compound & symmetry & functional & remark & energy of mixing from Cd2ZnSe2Te and Cd2ZnS2Te in the Cm structure [meV/atom] \\
\hline
triclinic Cd₈Zn₄Se₃S₅Te₄ & P1 & PBE+D3 & doubtful: it includes the strain energy of another functional's geometry & -0.557 \\